Simulation summary

When an O atom (bonded to 1 Ga and 2 Zn; 3.02 Å from the defect) at an O vacancy holding two H (charge 0; as two H on metals; the missing O was bonded to 2 Ga and 1 Zn; nearest metals Ga at 1.7 Å, Ga at 1.9 Å, Zn at 3.4 Å, In at 3.9 Å and Ga at 4.1 Å) in low-density a-InGaZnO4 (ρ = 5.24 g/cm³) is calculated with LAK on r²SCAN geometries (remark: such values missed their lab check; a learned potential made the glass), the ¹⁷O quadrupolar coupling constant C_Q is 4.40 MHz.